Formula & Space group & System & Method & Remark & Result \\
\hline
α-Ga2O3 & R-3c & interstitial Cu & r2SCAN with HSE06 band edges & a further charge may be stable; a lower state may be missing & highest stable charge 3 e; lowest stable charge 0.00 e \\
intermediate in the aqueous cleavage of the In-P bond of InCl2(H2O)-PH2 (a cluster model of InP) by water & - & 3 further explicit waters, in pure water, hydrolysis; at this point: with the bond whole and no new group other than water on the metal & ωB97M-V/SMD//B3LYP-D4 & - & In-P Wiberg bond order (bond to the leaving group) 0.49; intrinsic atomic orbital charge on the central In 1.22 e; intrinsic atomic orbital charge on the leaving P 0.22 e \\
amorphous In-Ga-Zn oxide (In:Ga:Zn = 4:2:3) & - & In atom (bonded to 5 O; 3.86 Å from the defect) at an O vacancy holding two H (charge +2; as one H on metal and a hydroxyl; the missing O was bonded to 3 In; nearest metals In at 2.1 Å, In at 2.5 Å, Zn at 2.8 Å, In at 2.9 Å and Zn at 3.4 Å) & r2SCAN & such values missed their lab check, which had only other elements; a learned potential made the glass & quadrupole coupling C_Q of ¹¹⁵In 164 MHz; field-gradient asymmetry η 0.23 \\
gas-phase reaction Zr(NiPr2)(OMe)3 → Zr(NHiPr)(OMe)3 + propene & - & - & transition-state theory on ωB97M-V//PBE0-D3(BJ) & not checked against measurements & log10 of the high-pressure rate constant in s⁻¹ (200 °C) -17.8; log10 of the high-pressure rate constant in s⁻¹ (300 °C) -12.4; log10 of the high-pressure rate constant in s⁻¹ (400 °C) -8.7 \\
NiAl & Pm$\bar{3}$m & (4 4 $\bar{1}$) face, unreconstructed stepped surface with (110) terraces, edge termination ranked second in stability by PBEsol at midpoint chemical potentials, minimum coordination number 7 (on Ni), Al-deficient by 0.5 atoms per period vs. bulk and terraces & LDA on rescaled PBEsol geometries & not checked against measurements & surface energy (chemical potentials midway between the pure elements' limits) 2.19 J/m2 \\
elementary step CH$_3$C(CH)CHC(CH$_2$)CH$_3$* + O* → CH$_3$C(C)CHC(CH$_2$)CH$_3$* + OH* on Ru(0001) & - & - & harmonic transition-state theory on RPBE//rev-vdW-DF2 & - & log10 of the forward rate constant in s⁻¹ (200 °C, per site at unit coverages) -0.4; log10 of the forward rate constant in s⁻¹ (300 °C, per site at unit coverages) 2.0; log10 of the forward rate constant in s⁻¹ (400 °C, per site at unit coverages) 3.7; log10 of the backward rate constant in s⁻¹ (300 °C, per site at unit coverages) 3.8 \\
hydroxylated monoclinic ZrO$_2$($\bar{1}$11) with 4.5 bridging OH nm⁻² & - & reaction Ru(tmm)(CO)3 → Ru(tmm)(CO)2* + CO (Ru(tmm)(CO)3 = tricarbonyl(trimethylenemethane)ruthenium) at a full inhibitor layer of (dimethylamino)trimethylsilane (bound by SiMe3(NMe2) + H* → SiC3H9* + C2H7N; 3.0 per nm²), 10 Pa gas pressure, 1.33 nm² cell & transition-state theory on ωB97M-V//r2SCAN+rVV10 & not checked against measurements; from a constrained structure, not a true saddle; with estimated vibrations & Arrhenius activation energy of the reaction from the adsorbed state (250 °C) 3.67 eV; log10 of the rate constant of the reaction from the adsorbed state in s⁻¹ (250 °C) -22.4; log10 of the reaction probability per collision (250 °C) -36.2 \\
atomic Rh adsorbed on the Si-terminated surface of (110)-oriented B20 RhSi & - & bulk-terminated, minimum-surface-energy termination & r2SCAN & this method missed its lab check on pure metals' adatoms; a lower path may exist; uses lower magnetic states in which it wasn't relaxed & migration barrier (across [001]) 1.28 eV; activation energy of diffusion, formation plus migration (across [001], stoichiometric crystal at 300 °C) 2.44 eV \\
cubic In$_2$O$_3$ & - & substitutional Mo on the In site, substitutional on Wyckoff letter d (multiplicity 24), surrounded by 6 oxygen atoms averaging 2.19 Å away & DD-RSH-CAM & a lower state may be missing; a further charge may be stable & highest stable charge 3 e; lowest stable charge 0.00 e \\
CoAl & Pm$\bar{3}$m & freestanding 3.99 nm thick membrane with (110) surface orientation, made, number of atomic layers: 20, T: 300 K, transport axis: [001] & PBEsol & not checked against measurements & ballistic conductance per width (Fermi level shifted by -0.2 eV) 25.3 G₀/nm; ballistic conductance per width (Fermi level shifted by -0.1 eV) 24.5 G₀/nm; ballistic conductance per width (Fermi level shifted by +0.1 eV) 31.0 G₀/nm; ballistic conductance per width (Fermi level shifted by +0.2 eV) 40.9 G₀/nm \\
aqueous-phase reaction [Zr(OH)$_2$(H$_2$O)$_6$]²⁺ + C$_2$H$_8$O$_7$P$_2$ → [Zr(C$_2$H$_6$O$_7$P$_2$)(H$_2$O)$_6$]²⁺ + 2 H$_2$O & - & ligand, in any protonation state: 1-hydroxyethane-1,1-diphosphonate & PBE0-D3(BJ)/SMD//B3LYP-D4 with 12 explicit outer waters & not checked against measurements, and ωB97M-V/SMD's mean absolute error on binding constants is 1.8 log units & log10 of the equilibrium constant at 25 °C 8.2 \\
2H-WS$_2$ (P63/mmc) substitutionally doped with phosphorus to 7.7×10²⁰ cm⁻³ (2.08% of the sulfur sites) & - & periodically doped bulk layered solid, neutral dopants, cell held at the pristine r2SCAN+rVV10 size and shape, no spin-orbit interaction & HSE06 on r2SCAN+rVV10 geometries & this method missed its lab check & optical effective mass (undoped host with as many holes in rigid bands) 0.740 m_e; unscreened plasma energy (undoped host with as many holes in rigid bands) 1.19 eV \\
Ir & Fm$\bar{3}$m & Al_Ir-C_i pair, cell with 108 lattice sites, defect–defect distance 3.40 Å, 3 bridging host atoms, C 6-fold coordinated to Ir & PBEsol on rescaled r2SCAN geometries & not checked against measurements; the interaction reaches far, so further shells and periodic images may matter & binding energy (positive if they attract) 0.170 eV \\
TiSi2 & Fddd & H migration by the interstitial mechanism & PBEsol on rescaled r2SCAN geometries & not checked against measurements & migration barrier for diffusion in three dimensions (without zero-point energy) 0.48 eV; migration barrier for diffusion in three dimensions (with zero-point energy from r2SCAN) 0.45 eV \\
bare Ge(100), with buckled dimers (p(2×2)) & - & Cl atom (in Cl3Hf; bonded to Hf; Cl-Hf 2.30 Å) of the adsorbed product of the step HfCl4 → HfCl3* + Cl*, coverage 0.78 per nm² & r2SCAN ΔSCF on r2SCAN+rVV10 geometries & not checked against measurements; the product may have lower forms; less sure, as electrons probably drifted into a level that the hole pulls down & core-level Cl 2p3/2 binding-energy shift (relative to Cl bonded to Hf in gaseous HfCl4) -1.81 eV; final-state (screening) part of the Cl 2p3/2 shift (relative to Cl bonded to Hf in gaseous HfCl4) -1.94 eV \\
pristine W(110) & - & reaction [C2H3O2]* + Hf(NEtMe)4 → NEtMe* + [C2H3O2]Hf(NEtMe)3* (Hf(NEtMe)4 = tetrakis(ethylmethylamido)hafnium) at a full inhibitor layer of acetic acid (bound by AcOH → C2H3O2* + ½ H2; 7.4 per nm²), less one molecule per cell,, lateral cell area: 1.48 nm² & r2SCAN+rVV10 & not checked against measurements; from a constrained structure, not a true saddle & transition-state energy (relative to the separated reactants) 3.56 eV; activation barrier (from the adsorbed state) 4.16 eV \\
gaseous SnMe2I2 & - & name: diiododimethyltin & ωB97M-V//ωB97X-D3(BJ) & not checked against measurements; probably a little low, as the bonds to iodine come out too short & anion vertical detachment energy 2.72 eV \\
substitutional defect Ga_Se in an unsupported 2H-WSe$_2$ sheet one monolayer thick & - & - & r2SCAN+rVV10 + spin-orbit coupling & such values missed their lab check & transition level above valence band (-1/-2) 2.07 eV; transition level below conduction band (-1/-2) -0.65 eV; transition level relative to the vacuum level (-1/-2) -3.02 eV \\
outward diffusion of C at the Pd(100) surface & - & 1.6 C atoms/nm², from its most stable site 2.15 to 4.3 Å deep to that up to 2.15 Å deep & BEEF-vdW + harmonic transition-state theory on rescaled rev-vdW-DF2 geometries and vibrations & - & log10 of the rate constant in s⁻¹ (200 °C) 2.0; log10 of the rate constant in s⁻¹ (300 °C) 3.9; log10 of the rate constant in s⁻¹ (400 °C) 5.2 \\
gas-phase dissociative ionization e⁻ + HfCpCl2 → HfCl2⁺ + Cp + 2 e⁻ & - & - & B2GP-PLYP-D3(BJ)//ωB97X-D3(BJ) & not checked against measurements & thermochemical threshold energy at 0 K 12.27 eV \\
the reaction SiH3* → SiH2* + H* on Si-terminated PtSi(011) (axes b < a < c) & - & - & harmonic transition-state theory on optB88-vdW//rev-vdW-DF2 & the same calculation in rev-vdW-DF2 missed its lab check on barriers; the saddle has no imaginary mode on a rigid slab & log10 of the forward rate constant in s⁻¹ (200 °C) 3.4; log10 of the forward rate constant in s⁻¹ (300 °C) 4.8; log10 of the forward rate constant in s⁻¹ (400 °C) 5.8; log10 of the backward rate constant in s⁻¹ (300 °C, per site at unit coverages) 3.9 \\
Mo(cyclo[CCHCHCHCH])Cp adsorbed on Si-terminated Mo5Si3(110) & - & - & optB88-vdW//rev-vdW-DF2 & the same calculation in rev-vdW-DF2 missed its lab check & formation energy (against Mo(s), CH4(g) and H2(g)) 9.62 eV \\
β-Si3N4(0001) with 6.0 NH2 and 6.0 NH per nm² & - & band of the symmetric N-H stretch of NH2 bonded to Si (2 modes per cell) at the reacting site after the step N-MoF5* + NH3 → N-MoF4(NH2)* + HF (earlier: MoF6 binds at N-H and loses F as HF; one surface proton had also moved), 1.5 nm² cell & PBEsol & such values missed their lab check in r2SCAN+rVV10; the product may have lower forms & harmonic wavenumber (intensity-weighted mean) 3401 cm-1 \\
hexafluorobutadiene adsorbed on amorphous Al2O3 with 7.2 F per nm² & - & coverage 0.90 per nm², intact & rev-vdW-DF2//r2SCAN+rVV10 & not checked against measurements; one small patch, and a learned potential made the glass; the surface is metastable, as it has a lower form & adsorption energy (negative if bound) -0.71 eV \\